formula & space group & method & result \\
\hline
Co2PdNi2 & I4/mmm & EAM (force field) & Voigt–Reuss–Hill shear modulus 64.24 GPa; polycrystalline Young's modulus (Hill) 171.5 GPa; elastic modulus C11 275.7 GPa; elastic modulus C12 94.56 GPa; elastic modulus C13 153.0 GPa; elastic modulus C33 203.4 GPa \\
As4Hf2Ni2Pd2Ti & Pm & PET-OMat-S (machine-learned potential) & Voigt–Reuss–Hill shear modulus 55.35 GPa; polycrystalline Young's modulus (Hill) 145.2 GPa; ω_max(Γ) of the simulation cell 278.1 cm-1; Poisson's ratio (Voigt–Reuss–Hill average) 0.312; longitudinal sound speed in the polycrystalline material 4.655 km s⁻¹; transverse elastic wave velocity in the polycrystal 2.434 km s⁻¹ \\
intermetallic Ru6Pt & C2/m & PET-OMAD-S (machine-learned potential) & Voigt–Reuss–Hill shear modulus 194.0 GPa; polycrystalline Young's modulus (Hill) 483.3 GPa; Poisson's ratio (Voigt–Reuss–Hill average) 0.246; longitudinal sound speed in the polycrystalline material 6.407 km s⁻¹; transverse elastic wave velocity in the polycrystal 3.721 km s⁻¹; Debye characteristic temperature from elastic data 515.4 K \\
intermetallic Ca2Ni6Cu3Ag & Imm2 & PET-OMat-S (machine-learned potential) & Voigt–Reuss–Hill shear modulus 54.54 GPa; polycrystalline Young's modulus (Hill) 140.6 GPa; ω_max(Γ) of the simulation cell 288.1 cm-1; excess enthalpy over a mechanical mixture of P6/mmm CaNi3Cu2 and P6/mmm CaNi3Ag2 9.462 meV/atom; Poisson's ratio (Voigt–Reuss–Hill average) 0.289; longitudinal sound speed in the polycrystalline material 5.163 km s⁻¹ \\
BaSr2Te3 & C2/c & HSE06 hybrid DFT & Voigt–Reuss–Hill shear modulus 19.97 GPa; polycrystalline Young's modulus (Hill) 49.76 GPa; Poisson's ratio (Voigt–Reuss–Hill average) 0.246; longitudinal sound speed in the polycrystalline material 3.493 km s⁻¹; transverse elastic wave velocity in the polycrystal 2.027 km s⁻¹; Debye characteristic temperature from elastic data 196.4 K \\
intermetallic Fe6Co6NiPd & Amm2 & EAM (force field) & Voigt–Reuss–Hill shear modulus 60.86 GPa; polycrystalline Young's modulus (Hill) 164.1 GPa; ω_max(Γ) of the simulation cell 320.5 cm-1; excess enthalpy over a mechanical mixture of I4mm Fe3Co3Pd and I4mm Fe3Co3Ni 4.829 meV/atom; Poisson's ratio (Voigt–Reuss–Hill average) 0.348; longitudinal sound speed in the polycrystalline material 5.470 km s⁻¹ \\
LiFeHf2O6 & R3 & HSE06 hybrid DFT & Voigt–Reuss–Hill shear modulus 70.51 GPa; polycrystalline Young's modulus (Hill) 182.5 GPa; elastic modulus C11 278.5 GPa; elastic modulus C12 123.8 GPa; elastic modulus C13 75.95 GPa; elastic modulus C33 234.5 GPa \\
ClFHfO6P2 & P3m1 & SevenNet-0+D3(BJ) (machine-learned potential) & Voigt–Reuss–Hill shear modulus 21.61 GPa; polycrystalline Young's modulus (Hill) 53.25 GPa; ω_max(Γ) of the simulation cell 1090 cm-1; Poisson's ratio (Voigt–Reuss–Hill average) 0.232 \\
intermetallic MgYAgAu & I4/mmm & MACE-MPA-0 (machine-learned potential) & Voigt–Reuss–Hill shear modulus 26.02 GPa; polycrystalline Young's modulus (Hill) 67.97 GPa; ω_max(Γ) of the simulation cell 198.7 cm-1; excess enthalpy over a mechanical mixture of P4/mmm MgYAu2 and P4/mmm MgYAg2 -8.165 meV/atom; Poisson's ratio (Voigt–Reuss–Hill average) 0.306; longitudinal sound speed in the polycrystalline material 3.361 km s⁻¹ \\
CGe2Si9Sn2 & Cm & DFT (PBEsol) & Voigt–Reuss–Hill shear modulus 53.09 GPa; polycrystalline Young's modulus (Hill) 131.2 GPa; ω_max(Γ) of the simulation cell 684.7 cm-1; excess enthalpy over a mechanical mixture of Cm Ge4Si9C and Cm Sn4Si9C 5.606 meV/atom; Poisson's ratio (Voigt–Reuss–Hill average) 0.236; longitudinal sound speed in the polycrystalline material 6.344 km s⁻¹ \\
intermetallic NbIrPb & F-43m & r2SCAN meta-GGA & Voigt–Reuss–Hill shear modulus 60.51 GPa; polycrystalline Young's modulus (Hill) 162.5 GPa; elastic modulus C11 254.5 GPa; elastic modulus C12 131.3 GPa; elastic modulus C44 59.80 GPa; Poisson's ratio (Voigt–Reuss–Hill average) 0.343 \\
Cd3MgS2Se4Zn2 & Cm & PET-OMAD-S (machine-learned potential) & Voigt–Reuss–Hill shear modulus 18.70 GPa; polycrystalline Young's modulus (Hill) 50.51 GPa; ω_max(Γ) of the simulation cell 329.7 cm-1; excess enthalpy over a mechanical mixture of Cm MgZn5S2Se4 and Cm MgCd5S2Se4 0.795 meV/atom; Poisson's ratio (Voigt–Reuss–Hill average) 0.350; longitudinal sound speed in the polycrystalline material 4.068 km s⁻¹ \\